Computed values

Compound & System & Method & Remark & Result \\
\hline
hydroxylated (001) surface of anatase TiO2, bearing 4.7 terminal OH groups per square nanometre & reaction O-H* + (O)2TiCl2* → (O)3TiCl* + HCl (later ligand exchange; following O-H* + TiCl4 → O-TiCl3* + HCl and then O-H* + O-TiCl3* → (O)2TiCl2* + HCl; the grafted Ti is bonded to two O of the surface), cell cross-section 1.28 nm² parallel to the surface & transition-state theory on rev-vdW-DF2//r2SCAN+rVV10 & r2SCAN+rVV10 missed its lab check on barriers; may be largely strain & log₁₀ of the first-order rate constant for barrier crossing at 100 °C, in s⁻¹ -2.5; log₁₀ of the first-order rate constant for barrier crossing at 200 °C, in s⁻¹ 0.4; log₁₀ of the first-order rate constant for barrier crossing at 300 °C, in s⁻¹ 2.3; log₁₀ of the first-order rate constant for barrier crossing at 400 °C, in s⁻¹ 3.7 \\
face-centered cubic Pt & point defect F_i, at the energy minimum of the migration path & RPBE & the same calculation in PBEsol missed its lab check & V_rel 17.7 Å3 \\